Calculated properties

PBEsol predicts that RbClF (space group I4/mmm) has an electron effective mass m* of 1.46 m0.
HSE06 gives Na2LiAg2AuC6 (space group C2, monoclinic) (remark: doubtful) an electron effective mass m* of 0.39 m0.
HISS predicts that Ca4TaNbN6 (space group C2, monoclinic) has an electron effective mass m* of 0.52 m0.
LDA gives B6NP5 (space group Pmm2, orthorhombic) an electron effective mass m* of 0.42 m0.
r2SCAN gives NaLaTe2 (space group R-3m) an electron effective mass m* of 0.51 m0.
SCAN+rVV10 gives MgZn2CdS2Se2 (space group Pm, monoclinic) an electron effective mass m* of 0.17 m0.
PBEsol predicts that AgBS2 (space group I-42d, tetragonal) has an electron effective mass m* of 0.36 m0.
HSEsol predicts that Li2CdSiSe4 (space group I-42m) has an electron effective mass m* of 0.20 m0.
SCAN+rVV10 gives AgAuAl2Se4 (space group I-4, tetragonal) an electron effective mass m* of 0.12 m0.
PBEsol+SOC predicts that BaZn2P2 (space group P-3m1) has an electron effective mass m* of 0.34 m0.
HSE06 predicts that Sc3In3YN7 (space group R3m, rhombohedral) has an electron effective mass m* of 0.66 m0.
rev-vdW-DF2 gives K3AuI2 (space group I4/mmm, tetragonal) an electron effective mass m* of 0.63 m0.